DFT results

Formula, Symmetry, System, Method, Remark, Result
acetic acid adsorbed on graphite(0001), -, "molecular adsorption, coverage 0.77 nm⁻²", r2SCAN+rVV10, -, "adsorption-induced deformation energy of the surface 0.00 eV; distortion energy of the adsorbate, E_dist,ads 0.00 eV; ΔE_int of the deformed adsorbate and slab -0.36 eV; nonlocal dispersion component of E_ads -0.24 eV"
wolfram, Im-3m, "silver as a solute on the (110) face, (5 4 -1) vicinal slab, no reconstruction, steps ∥ [1-11], terraces 11.6 Å across, 1 Ag/8.2 Å of step, Ag-for-W substitution in the surface layer at the step foot", PBEsol, -, z − z(unrelaxed step edge) -1.79 Å; lateral offset from the unrelaxed step edge toward the lower terrace 1.58 Å; nearest Ag–W separation 2.69 Å
wurtzite zinc(II) oxide, P6_3mc, "copper-lithium pair (Cu(Zn)–Li(Zn)), charge 0, spin 1, about Cs symmetry, nucleus: O with 1 Cu at 1.90 Å and 3 Zn at 2.02 to 2.04 Å, 1.9 Å from the atom with the most spin, mean of 2 alike", HSE06, -, p-orbital spin population in the atom's PAW sphere 0.207 electrons
amorphous 3:1:1 indium-gallium-zinc oxide, -, "O atom (bonded to 2 In, 1 Ga and 1 Zn; 2.95 Å from the defect) at interstitial H (charge -1; as H on metal; nearest metals Zn at 1.6 Å, In at 2.0 Å, In at 2.7 Å, Ga at 3.1 Å and In at 3.4 Å)", LAK on r2SCAN geometries, such values missed their lab check; a learned potential made the glass; usually not the lowest form at this charge, C_Q (e²qQ/h) of ¹⁷O 1.62 MHz
oxygen interstitial in melt-quenched amorphous InGaZnO4 (270 K/ps), -, "site whose q = 0 relaxed structure is a peroxide, cation distances 1.94 Å (Zn) and 1.98 Å (Zn) for one O, 1.93 Å (Zn) and 2.15 Å (In) for the other", r2SCAN, "a learned potential made the glass; not checked against measurements, and a related check on crystals missed; the RPA puts such levels lower in energy; one site in one model; includes a lasting rearrangement of the glass", trap depth Ec − Et (0/-2) 0.74 eV
"4H-SiC(0001), with one OH on each top Si atom", -, "ordered monolayer of the aminosilane C14H16F17NSi (O-H* + R-SiMe2(NMe2) → O-SiMe2R* + HNMe2, R = 1H,1H,2H,2H-perfluorodecyl), 2.44 molecules per nm², 1 per cell", optB88-vdW on rev-vdW-DF2 geometries, not checked against measurements; on the hexagonally stacked one of this polytype's two terraces, SAM formation energy per molecule vs the unfunctionalized surface and gas-phase precursor (negative if exothermic) -1.31 eV
regular Si-Si bond with added NH near the interface of SiO2 on Si(001), -, "a-SiO2 side of interface 2, d = 0.2 Å", HSE06, one site in one model; this method missed its lab check, "isotropic Si-29 hyperfine coupling constant of the atom with the largest spin density, charge state +1 -370.7 MHz"
hexagonal molybdenum(IV) telluride, -, calcium replacing molybdenum (Ca(Mo)), HSE06, a charge may not be stable; a lower state may be missing, minimum stable charge state -3 e
"silylated SiO2 (α-cristobalite, (101) face) with 2.4 –OSi(CH₃)₃ and 2.4 residual OH per nm²", -, "N atom (in a molecule with no bond to the surface; bonded to 2 C and Zr; one of 4 alike) of intact adsorbed Zr(NMe2)4, adsorbed at an areal density of 0.61/nm²", PBEsol ΔSCF on r2SCAN+rVV10 geometries, "its lab check passed, but had no case like this; one of several forms of this termination", "EB(N 1s) (adsorbate-free surface E_vac = 0, calibrated to one experimental line) 402.18 eV"
adsorbate-free Cu (100) facet, -, "surface Cu atom (bonded to 8 Cu, and to 2 C and Co of the adsorbate; 0.1 Å above the adsorbate-free surface's top heavy atom) beside the adsorbed product of the step CoCp(CO)2 → Co(C5H5)(CO)* + CO*, adsorbed at an areal density of 0.99/nm²", PBEsol ΔSCF on r2SCAN+rVV10 geometries, "its lab check passed, but had no case like this; the product may have lower forms", "Cu 2p3/2 binding energy (referenced to the Fermi level, calibrated to one measured line) 932.73 eV; ΔBE(Cu 2p3/2) vs. the substrate peak -0.08 eV"
hafnium dioxide, Pca2_1, "silicon-oxygen pair (Si(Hf)–O(i)), charge -1, spin 1/2, about C1 symmetry, nucleus: O with 3 Hf at 2.03 to 2.14 Å, 4.55 Å from the atom with the most spin", HSE06, this charge is never the stable one; the electron may be partly the host's own, ¹⁷O Fermi contact term -4.43 MHz; uniaxial hyperfine constant b of the oxygen-17 nucleus (A∥ = a + 2b) -3.05 MHz; quadrupolar coupling constant χ of oxygen-17 1.84 MHz; asymmetry parameter η 0.53; spin-up minus spin-down electron count in the atom's Voronoi cell 0.016 electrons; integrated s spin density inside the atomic PAW sphere 0.001 electrons
pristine m-ZrO2(-111), -, "ordered monolayer of the carboxylic acid C12H25NO2 (R-COOH → RCOO* + H*, R = 11-aminoundecyl, H* on a surface anion), surface density 2.25 molecules per nm², 1 in each cell", rev-vdW-DF2, this kind of calculation missed its lab check; such changes were mostly too negative, "work function change upon coating (vacuum level shift, no band bending) -0.69 eV"
ordered Hf0.5Zr0.5O2, Pc, "carbon-tantalum pair (C(O)–Ta(Hf)), polar orthorhombic phase, Hf and Zr in alternate (001) planes, charge -3, on the O site with 2 Hf at 2.13 to 2.25 Å and 2 Zr at 2.13 to 2.26 Å, atom: O with 1 Hf at 2.05 Å, 1 Ta at 2.13 Å, 2 Zr at 2.18 to 2.44 Å and 3 O at 2.46 to 2.56 Å, 2.1 Å from the defect", r2SCAN, -, net Bader charge on O in the ground state -1.33 e; change in O Bader charge relative to the perfect crystal -0.01 e
otherwise H-terminated Si(111), -, "band of the B-H stretch of BH3 bonded to Si (the lower in wavenumber of 2 such; one mode per cell) at the reacting site after the step B2H6(g) → BH3* + BH3(g) (at two neighbouring top atoms (bare Si and bare Si)), cell area 1.2 nm²", r2SCAN+rVV10, the product may have lower forms, average length of the stretching bonds 1.237 Å; longitudinal interatomic force constant (Cartesian IFC) of the bond 15.2 eV/Å²
amorphous gallium-zinc oxide (5:1 Ga:Zn), -, "Ga atom (bonded to 4 O; 3.28 Å from the defect) at an O vacancy (charge +2; the missing O was bonded to 3 Ga; nearest metals Ga at 1.8 Å, Ga at 1.9 Å, Ga at 2.6 Å, Ga at 3.2 Å and Ga at 3.3 Å)", HSE06 on r2SCAN geometries, "such values missed their lab check; a learned potential made the glass; includes a lasting rearrangement of the glass; the sign means little, as η is near 1", C_Q(⁷¹Ga) 15.2 MHz
"aqueous conversion of [La(C2H7O7P2)(H2O)7]²⁺ (capped square antiprismatic, singlet, ligand bound by 2 phosphoryl O, protonated at alcohol O and phosphoryl O ×3) to [La(C2H7O7P2)(H2O)6]²⁺ (dodecahedral, singlet, ligand bound by 2 phosphoryl O, protonated at alcohol O and phosphoryl O ×3)", -, "balanced by liquid water; ligand, in any protonation state: 1-hydroxyethane-1,1-diphosphonate", r2SCAN-D4/SMD//B3LYP-D4 with no outer waters, not checked against measurements, standard Gibbs free energy change at 25 °C 10.3 kJ mol⁻¹
amorphous AlOF, -, "ligand transfer F* + Ga(NMe2)3 → NMe2* + GaF(NMe2)2, which hands NMe2 to a top Al atom (originally bonded to 4 F and 2 O), 1.39 nm² cell", RPBE//r2SCAN+rVV10, not checked against measurements; one site of one small amorphous model; the starting site has a lower form, "reactant adsorption energy before reaction (negative means binding) -1.19 eV; energy of reaction between the separated reactants and the separated products 0.37 eV; energy of reaction from the isolated reactants to the adsorbed products, without desorption -0.24 eV; energy of the desorbed gaseous product relative to its adsorbed state 0.60 eV"
dissociation of adsorbed CH3N(CH3)CH2CHNCH3 into CH3N(CH3)CH2CHNCH2* and H* on Al-terminated NiAl(100), -, -, RPBE//rev-vdW-DF2, -, reaction barrier measured from the adsorbed reactant 0.68 eV; ETS relative to the gas-phase reactant -1.09 eV
near-interface V_O–F complex for SiO2 on polar-face 4H-SiC, -, 5.0 Å into a-SiO2 from interface 1 (a-SiO2 on Si-face (0001) 4H-SiC), r2SCAN, one site in one model; one charge is only metastable; the same calculation in HSE06 missed its lab check, position of the 0/-1 charge transition level relative to the valence-band maximum of 4H-SiC 2.68 eV
O_i near the a-Al2O3/a-InGaZnO4 interface, -, "6.0 Å into the amorphous InGaZnO4 from interface 2, bonded to 2 O at charge +2, bonded to 1 Ga + 3 In + 1 Zn at charge -2, Fermi level at the VBM of amorphous InGaZnO4, against O2 molecules", HSE06, one site in one model; includes a wider rearrangement of the stack; not converged with the cell's size; not checked against measurements, formation energy of the defect with charge q = +2 -1.29 eV; formation energy of the defect with charge q = -2 4.65 eV
second transition state in the aqueous cleavage of the Ge-Ge bond of Ge(OH)3-GeH3 (a cluster model of germanium) by water (helped by H3PO4), -, "3 further explicit waters, etchant at 1 mol/L, associative path; at this point: Ge-O forms and H transfer", B3LYP-D4/C-PCM, -, Ge–Ge_LG distance (LG: leaving group) 2.458 Å; magnitude of the imaginary frequency ν‡ 449 cm⁻¹; interatomic distance r(Ge-O) for the developing bond 2.046 Å; angle between the forming bond and the leaving-group bond 93 deg
amorphous 1:3:2 indium-gallium-zinc oxide, -, "O atom (bonded to 1 In, 1 Ga and 2 Zn; 3.07 Å from the defect) at an O vacancy holding one H (charge +1; as H on metal; the missing O was bonded to 2 In and 1 Ga; nearest metals In at 1.9 Å, In at 2.1 Å, Ga at 2.8 Å, Zn at 3.3 Å and Ga at 3.4 Å)", r2SCAN, "such values missed their lab check; a learned potential made the glass; the sign means little, as η is near 1", C_Q (e²qQ/h) of ¹⁷O -3.04 MHz; electric field gradient asymmetry parameter 0.99
GaN(0001) with a mixed termination of 75% Ga–OH and 25% Ga–H2O, -, "etch step *Ga + *OH + HBr(g) → *Ga-Br + H2O(g) (HBr turning OH into H2O), 1.05 nm² surface cell", r2SCAN+rVV10, "other bonds change too; the polar slab has an unscreened field; the saddle covers only a later part of the step; the saddle may be that of another motion; the surface is metastable, as it has a lower form", "gallium-bromine distance in the transition-state geometry, for the bond that forms 3.82 Å; oxygen-hydrogen distance in the transition-state geometry, for the bond that forms 1.00 Å; r(Br-H) at the TS, bond broken 2.11 Å; r(O-Ga) at the TS, bond broken 1.90 Å; lower bound on the imaginary frequency of the transition state 43 cm⁻¹"
amorphous indium-zinc oxide (1:5 In:Zn), -, "In atom (bonded to 6 O; 3.75 Å from the defect) at an O vacancy holding one H (charge -1; as H on metal; the missing O was bonded to 1 In and 3 Zn; nearest metals Zn at 1.7 Å, Zn at 1.9 Å, In at 2.1 Å, Zn at 2.6 Å and Zn at 2.9 Å)", r2SCAN, "such values missed their lab check, which had only other elements; a learned potential made the glass; it may ionize in a larger cell; metals trap two of the electrons, and in HSE06 such forms are almost never as stable as charge +1", QCC C_Q for In-115 -180 MHz; electric field gradient asymmetry parameter 0.64